Task: estimate the DFT-PBEsol result for Sc2O2Se (P-3m1).
Answer: volume 14.0 Å³ per atom

Q: What does mBEEF give for zinc-blende Si0.5Ge0.5 (F-43m)?
A: The volume is 21.2 Å³ per atom.

Q: What does Stillinger-Weber (force field) give for ordered CdS0.25Se0.5Te0.25 (R3m) (+2% (10-10) biaxial strain)?
A: The volume is 29.1 Å³ per atom.

Task: estimate the DFT-PBEsol result for Sc2AlN3 (Immm).
Answer: volume 10.3 Å³ per atom